{"compound": "bare Ru(0001) slab", "system": "reaction C2H5O* → C2H5* + O* at a full inhibitor layer of ethanol (bound by EtOH → C2H5O* + ½ H2; 5.7 per nm²), 1.57 nm² cell", "method": "transition-state theory on r2SCAN+rVV10", "remark": "this method missed its lab check on layers' densities and losses; the reference surface relaxed to a lower form; with estimated vibrations", "log10 of the forward pre-exponential factor (in s⁻¹) at 250 °C": 13.0, "log10(kf/s⁻¹) at 250 °C": -0.4}
{"compound": "non-crystalline HfO2 with 6.7 surface OH groups per square nanometer", "system": "reaction C4H7O2* + H* → C3H8 + CO2* at a full inhibitor layer of butanoic acid (bound by nPrCOOH + OH* → C4H7O2* + H2O; 5.0 per nm²), 1.19 nm² cell", "method": "transition-state theory on r2SCAN+rVV10", "remark": "this method missed its lab check on layers' densities and losses; one patch of a glass that a learned potential made; with estimated vibrations", "log10 of the forward pre-exponential factor (in s⁻¹) at 250 °C": 13.5, "log10(kf/s⁻¹) at 250 °C": -15.3}